[hybrid DFT (HSE06)] HfZrO₄ [#7], interstitial N atom (Nᵢ), spin magnetic moments of 0 and 1 μB in charge states -1 and -2, respectively (remark: one charge is never the lowest (negative U); the host also self-traps holes; such energies were too low in their lab check): photon energy of vertical emission on hole capture at charge -2, if radiative = 1.23 eV
[DD-r2SCAN] monoclinic HfO₂, N–Ta defect pair (N_O–Ta_Hf), O site with 4 Hf ligands, mean bond length 2.20 Å, net spin moment 1 μB when the charge is +1 and 0 μB when it is 0, metastable geometry at charge +1 (remark: one charge is never the lowest (negative U); the host also self-traps holes; such values missed their lab check): photon energy of vertical emission on hole capture at charge 0, if radiative = 0.50 eV, vertical excitation energy from the VBM to the defect level, initial charge state +1 = 3.09 eV